Simulation summary

Task: estimate the PBEsol on HSE06 geometries result for Re on Ga's site in wurtzite GaN (P63mc) (charge +2, spin 1, about C3v symmetry, nucleus: Ga with 4 N at 1.92 to 2.04 Å, 3.21 Å from the atom with the most spin, mean of 3 alike).
Answer: C<sub>Q</sub>(⁶⁹Ga) 30.3 MHz and Voronoi spin population of the atom 0.016 electrons